Q: What does r2SCAN+D3(BJ) give for Ti₂Se₃Te (No. 187) (+2.4% uniaxial strain along [0001], other dimensions held)?
A: The average nearest-neighbor distance is 2.627 angstrom, the shortest center-to-vertex distance in the Te coordination polyhedron is 2.747 angstrom and the maximum first-shell bond length around tellurium is 2.747 angstrom.

Task: estimate the LDA result for InGa₂NAsP (No. 6) (Pm order with 56% unlike pairs) (remark: doubtful: it includes the strain energy of another functional's geometry).
Answer: formation enthalpy -0.31 eV per atom

Task: estimate the PBEsol+SOC result for USn₃ (No. 221) (remark: not the ground state).
Answer: DOS within ~0.2 eV of EF 1.502 states/eV per atom and largest magnitude of the atomic orbital moment μL 1.550 μ_B

Task: estimate the r2SCAN+rVV10 result for Pb₆CdSe₇ (No. 139) (remark: doubtful: it includes the strain energy of another functional's geometry).
Answer: formation enthalpy -0.66 eV per atom

Task: estimate the r²SCAN result for InGa₃AsSb₃ (No. 156).
Answer: cell volume per atom 28.9 Å³ per atom

Task: estimate the optB86b-vdW result for Si₆H₂₂N₂O₆P₂ (No. 14) (remark: doubtful: it includes the strain energy of another functional's geometry).
Answer: formation enthalpy -0.55 eV per atom

Task: estimate the PBEsol result for BaLiZnAl (No. 160) (on the lattice of BaCuZnAl).
Answer: DOS within ~0.2 eV of EF 0.602 states/eV per atom and average Fermi velocity 3.942 10⁵ m/s

Task: estimate the HSE06 result for Cd5HgO6 (C2/m) (+0.8% biaxial strain in the (001) plane) (remark: doubtful).
Answer: calculated E_gap 0.22 eV

Task: estimate the PBEsol result for VNb₂TaSi₄ (No. 47) (at 12 GPa).
Answer: cell volume per atom 13.9 Å³ per atom

Task: estimate the r2SCAN+SOC result for YPd₅Al₄ (No. 123) (-1.5% uniaxial strain along [100]).
Answer: cell volume per atom 15.4 Å³ per atom

Task: estimate the PBEsol+DMFT result for FeGaAl (No. 107).
Answer: largest screened d-shell local moment in the paramagnetic phase 0.209 μ_B, largest equal-time local magnetic moment of any d shell 1.667 μ_B and quasiparticle mass renormalization 1.492

Task: estimate the HSE06+D3(BJ) result for TiSn₃S₅Te₃ (No. 156).
Answer: DOS within ~0.4 eV of EF 0.174 states/eV per atom

Task: estimate the HSE06+D3(BJ) result for C₁₂H₁₄Cl₄N₄O₂Pt (No. 2) (at 1.5 GPa).
Answer: calculated E_gap 2.77 eV

Task: estimate the rSCAN result for Ti2Ta2Nb2C3 (C2/m).
Answer: DOS within ~0.2 eV of EF 0.500 states/eV per atom

Q: What does PBEsol+DMFT give for Co₇Sn (No. 225) (+0.8% uniaxial strain along [110])?
A: The calculated E_gap is 0.00 eV.

Q: What does BEEF-vdW give for cotunnite hafnium oxide (No. 62) (+2% uniaxial strain along [010])?
A: The median optical transition energy is 8.494 eV, the strain-induced change in total energy is 2.857 meV/atom and the axial stress under uniaxial loading (tensile positive) is 4.742 GPa.

Q: What does RPA@r2SCAN give for InPb₂ (No. 139) (remark: doubtful: it includes the strain energy of another functional's geometry)?
A: The formation enthalpy is 0.02 eV per atom.

Task: estimate the PBEsol+SOC result for Pd₂Co₃In₂ (No. 12).
Answer: DOS within ~0.2 eV of EF 0.996 states/eV per atom, maximum atom-resolved spin moment 1.538 μ_B and largest magnitude of the atomic orbital moment μL 0.110 μ_B

Q: What does PET-OMAD-S (machine-learned potential) give for Ti₄GeN₂ (No. 63)?
A: The cell volume per atom is 12.0 Å³ per atom.

Task: estimate the SevenNet-0 (machine-learned potential) result for Hf₂Pd₃Ag (No. 99).
Answer: formation enthalpy -0.64 eV per atom

Q: What does HSE06 give for MgGa₂Se₃Te (No. 1) (P1 order with 42% unlike pairs)?
A: The formation enthalpy is -0.83 eV per atom.

Task: estimate the PBEsol result for NbMoCo₁₀ (No. 149) (at 1.5 GPa).
Answer: total magnetic moment per atom 0.76 μB/atom

Q: What does PET-OMAD-S (machine-learned potential) give for MgZn6Se5Te2 (R3m) (+1.6% biaxial strain in the (0001) plane)?
A: The strain-induced change in total energy is 4.032 meV/atom and the average in-plane stress (tensile positive) is 1.609 GPa.

Q: What does GAM give for Ta3Co (Cmcm) (remark: doubtful: a missing or small moment may come from starting with too little spin, or none)?
A: The DOS within ~0.2 eV of EF is 1.115 states/eV per atom.